* HgP2 (P4_32_12), V_P center, 8b site (0.02, 0.02, 0.63), under growth conditions most favorable to the defect: r²SCAN with HSE06 band edges (remark: further charges may be stable) defect formation energy at mid-gap 1.54 eV
* YSc3O6 (P21/m), Mg on Sc's site, site 2e at 0.45 0.25 0.33: r²SCAN with HSE06 band edges zero-phonon line (ZPL) for electron capture at q = 0 3.64 eV, relaxation energy for electron capture in charge state 0 1.18 eV, average phonon energy for electron capture in charge state 0 57 meV, lower bound on the Huang–Rhys factor S for electron capture in charge state 0 20.8, classical electron capture barrier ΔEb (initial charge 0) 1.27 eV, luminescence band maximum for radiative capture of an electron by the defect with charge 0 2.45 eV
* Be0.5Zn0.5SiN2 (Pna2_1), statistically disordered mixed crystal: r2SCAN mixing energy per atom (ΔE_mix) 37.2 meV/atom, mixing enthalpy interaction parameter 0.595 eV per shared site, theoretical density 4.16 g cm⁻³, relative volume deviation from Vegard's law 0.5 %
* Ta4MoFe (P4/mmm), (100) surface, ending in Ta2Fe over Ta2Mo: r2SCAN work function Φ 3.80 eV
* WMoS4 (P-6m2), S_W center: r²SCAN+rVV10 with HSE06 band edges unpaired electron count at charge 0 0.00, unpaired electron count at charge -1 1
* Na14LiBa14N6 (Fm-3m), (110) slab, half a layer of Na termination above 2 Ba, half a layer of Na, 2 Ba, half a layer of Na and 2 N: r2SCAN directionally averaged tensile surface stress 0.1 N/m
* Mg3Te2Se (Cc), (010) slab, Mg termination above Te, from the bulk band edges: HSE06 ionization potential (IP) 6.44 eV
* MgZnPtO4 (Imma), (001) surface, ending in Zn over 2 O, from the bulk band edges: HSE06 EA 2.94 eV
* β-chromium arsenate: r²SCAN+U formation energy -1.82 eV per atom [measured: CrAsO4 (phase not stated): formation enthalpy = -1062.1 kJ/mol (298.15 K)]
* SnO (tin monoxide) (Pmn2_1), Cl_O center, optimal growth conditions for forming the defect: r²SCAN+rVV10 with HSE06 band edges (remark: further charges may be stable) defect formation energy at mid-gap 1.05 eV
* beta-zinc pyrophosphate, (110) slab, 2 O termination above Zn, from the bulk band edges: HSE06 EA 2.66 eV
* BaPt2Si2 (C2/c), (31-3) slab, BaPt2Si termination above 2 Si: r2SCAN vertical relaxation of surface barium (negative towards the centre of the slab) -0.08 angstrom, vertical relaxation of surface silicon (negative towards the centre of the slab) -0.10 angstrom
* AuAsTe4 (C2/m): r²SCAN+rVV10 formation energy 0.01 eV per atom
* Zr2Ta3Ir (P63/mmc), (10-11) surface, ending in half a plane of Ir over Ta: r2SCAN vertical relaxation of surface iridium (negative towards the centre of the slab) -0.58 angstrom
* β-gallium oxide (C2/m), C_O–N_O pair: PBE0 (3+/+) level relative to the valence band maximum 2.80 eV, (+/-) level relative to the valence band maximum 3.09 eV
* β-silicon nitride, N_i center: HSE06 (2+/+) level relative to the valence band maximum 0.24 eV, (2+/+) level's depth below the conduction band minimum 5.53 eV, (+/0) level relative to the valence band maximum 1.17 eV, (+/0) level's depth below the conduction band minimum 4.59 eV, (0/-) level relative to the valence band maximum 2.19 eV, (0/-) level's depth below the conduction band minimum 3.58 eV
* cubic perovskite barium zirconate, (210) slab, ZrO2 termination above BaO and, on the other side, BaO termination above ZrO2: r2SCAN averaged surface energy E_surf 1.46 J m⁻², occupied surface-state level above the bulk VBM 0.31 eV, E_CBM − ESS (lowest unoccupied surface state) 0.18 eV, azimuthally averaged mean surface stress (tensile > 0) 1.1 N/m
* Hf6CoGa2 (P-62m), (11-20) slab, Hf termination above 2 Hf: r2SCAN work function Φ 3.78 eV
* CdAl4As4Se (R3m), C_As center, Wyck. 3a, frac. coords. 0 0 0.85: DD-RSH-CAM (0/-) level relative to the valence band maximum 0.09 eV, (0/-) level's depth below the conduction band minimum 2.33 eV
* MgCdS2 (P-4m2), (114) slab, MgCdS2 termination above MgCdS2: r2SCAN vertical relaxation of surface cadmium (negative towards the centre of the slab) -0.42 angstrom, vertical relaxation of surface magnesium (negative towards the centre of the slab) -0.40 angstrom
* In2TeO6 (indium tellurate) (P321), Te_In center, crystallographic site 3f, (x, y, z) = (0.71, 0, 0.5): HSE06 (3+/+) level relative to the valence band maximum 1.84 eV, (3+/+) level's depth below the conduction band minimum 1.25 eV
* TiFeRhAl (F-43m), (111) slab, Ti termination above Rh, from the bulk band edges: r2SCAN EA 2.84 eV
* wurtzite indium arsenide (P6_3mc), H_i center, optimal growth conditions for forming the defect: r²SCAN+rVV10 with HSE06 band edges defect formation energy at mid-gap 1.54 eV
* AgCuPSe4 (I-4), (101) surface, ending in half a plane of Se over Se and Cu: r²SCAN+rVV10 work function Φ 5.36 eV
* SrNiF6 (R-3m), Na_Sr center: r²SCAN with HSE06 band edges (remark: further charges may be stable) zero-phonon line (ZPL) for electron capture at q = 0 2.69 eV, relaxation energy for electron capture in charge state 0 0.79 eV, average phonon energy for electron capture in charge state 0 44 meV, lower bound on the Huang–Rhys factor S for electron capture in charge state 0 17.9, classical electron capture barrier ΔEb (initial charge 0) 1.16 eV, luminescence band maximum for radiative capture of an electron by the defect with charge 0 1.91 eV
* CeYb3S6 (P2_1/m), (100) slab, S termination above Yb: r²SCAN+rVV10 γ_surf 0.99 J m⁻²
* baddeleyite-type hafnium oxide, In_Hf–La_Hf pair: PBE0 (remark: the host may rearrange around In_Hf–La_Hf(0)) E_bind (positive = bound) for In_Hf⁰ + La_Hf⁰ -> (In_Hf–La_Hf)⁰ 1.25 eV
* alpha-quartz germanium dioxide (P3_121), Si_Ge–V_Ge pair: HSE06 (remark: Si_Ge–v_Ge(0) has rearranged away from the named sites; the host may rearrange around Si_Ge–v_Ge(0); Si_Ge–v_Ge can rearrange into a lower defect; v_Ge can rearrange into a lower defect) E_bind (positive = bound) for Si_Ge⁰ + V_Ge⁰ -> (Si_Ge–V_Ge)⁰ 0.32 eV
* HfZrO4 (HZO) (Pc), W_Hf–Y_Zr pair, ordered alloy: r2SCAN (+/0) level relative to the valence band maximum 2.58 eV, (0/-) level relative to the valence band maximum 3.02 eV, (-/2-) level relative to the valence band maximum 4.24 eV, (2-/3-) level relative to the valence band maximum 4.15 eV
* Mg2GaSbN4 (Pmn2_1), V_N center, lattice site 2a (0 0.34 0.13), host decomposition products as atomic reservoirs: r²SCAN with HSE06 band edges (remark: further charges may be stable) formation energy at the VBM for charge state +2 -0.52 eV, formation energy at the VBM for charge state +1 -0.35 eV
* baddeleyite-type TiO2 (P21/c), Si on Ti's site: r²SCAN with HSE06 band edges unpaired electron count at charge +1 1, unpaired electron count at charge 0 0.00
* AlF3 (P4/nmm), interstitial Al: r²SCAN with HSE06 band edges (3+/2+) level relative to the valence band maximum 5.21 eV, (3+/2+) level's depth below the conduction band minimum 4.82 eV, (2+/+) level relative to the valence band maximum 5.42 eV, (2+/+) level's depth below the conduction band minimum 4.61 eV, (+/0) level relative to the valence band maximum 7.99 eV, (+/0) level's depth below the conduction band minimum 2.04 eV